{"compound": "rhombohedral MoCoSi4", "space_group": "R-3m", "system": "under 1.5 GPa pressure", "method": "LDA", "N(E) within ~0.2 eV of E_F [states/eV per atom]": 0.404}